* O_i point defect near the interface of a-Al₂O₃ on a-InGa₃Zn₂O₈, 6.4 Å into the amorphous InGa3Zn2O8 from interface 2, bonded to 1 O at charge +2, bonded to 1 Ga + 2 In + 1 Zn at charge -2: HSE (remark: one site in one model; a metastable level; the glass itself may hold the carrier; the defect moves or rebonds away from this site; this method missed its lab check) transition level above valence band of amorphous InGa3Zn2O8 (0/-1) 2.23 eV, transition level below conduction band of amorphous InGa3Zn2O8 (0/-1) 0.63 eV, transition level above valence band of amorphous Al2O3 (0/-1) 1.81 eV, transition level below conduction band of amorphous Al2O3 (0/-1) 3.62 eV
* V_O with added N near the a-HfO₂/a-InGa₃Zn₂O₈ interface, at a depth of 0.7 Å in amorphous InGa₃Zn₂O₈ from interface 1: HISS (remark: one site in one model; the glass itself may hold the carrier; includes a wider rearrangement of the stack; the same calculation in HSE06 missed its lab check) transition level above valence band of amorphous InGa3Zn2O8 (+3/+2) 2.91 eV, transition level above valence band of amorphous InGa3Zn2O8 (+2/+1) 3.35 eV, transition level above valence band of amorphous InGa3Zn2O8 (+1/-1) 3.28 eV